Simulation summary

Within DFT (PBEsol), Fe2Co2Pd3 [R3m, no. 160] (+1.6% isotropic strain within the (0001) plane) is found to have a magnetic moment of 1.43 μB/atom.
Within r2SCAN+rVV10, Mo2TiPtSe8 [P2/m, no. 10] (external pressure of 2 GPa) is found to have a density of states within about 0.4 eV of the Fermi level of 0.605 states/eV per atom.